Simulation summary

* N adatom on amorphous InGaZnO4 with 6.9 OH/nm², coverage 0.86 per nm²: r2SCAN+rVV10 (remark: one small patch, and a learned potential made the glass; the surface is metastable, as it has a lower form; a bond of the surface opens) substrate deformation energy E_def,sub 2.99 eV, interaction energy (E_int) of the distorted fragments, adsorbate and surface -4.75 eV, dispersion component of the adsorption energy from the nonlocal correlation functional -0.08 eV, change in zero-point energy upon adsorption 0.12 eV, highest harmonic ν̃ of the adsorbate 1083 cm^-1
* α-cristobalite SiO2(101) with 4.9 Q³ silanols/nm², N atom (in C8H26N4Zr; bonded to 2 C and Zr; one of 2 alike) of reacted Zr(NMe2)4 (turned into C8H26N4Zr (with H2 from the slab, on O)), coverage 0.61 per nm²: HSE06 ΔSCF on r2SCAN+rVV10 geometries (remark: its lab check passed, but had no case like this; other products may be lower) binding energy Eb of the nitrogen 1s level with respect to the vacuum level of the surface without adsorbates (calibrated to one measured line) 403.47 eV